Q: What does r2SCAN (VASP, relaxed, force limit: 0.015) give for the hop of sulfur along the 148° Si(II)–O–Si(III) linkage (site 30) in Si(110)/SiO2 interface model C?
A: The activation energy for migration is 0.36 eV.

Q: What does HSE06 (CP2K, on relaxed structures, arrangements: 3, test path: True) give for Si hopping along O-Si⁴⁺-O at a Si(110)/SiO2 interface, model A (around 8: Si-O-Si 129° and 153°) at +3.2% strain?
A: The activation energy for migration is 0.52 eV.

Q: What does HSE06 (CP2K, on relaxed structures, mesh: 1, test path: True) give for B hopping along Si²⁺-O-Si³⁺ at a Si(110)/SiO2 interface, model E (across 18: Si-O-Si 137°) with charge +1?
A: The activation energy for migration is 1.02 eV.